Calculated properties

BaB2ZrO6 (space group R-3), (0001)-plane biaxial strain: +1% by optB88-vdW (remark: doubtful) => hole effective mass (harmonic mean over directions) 2.551 m0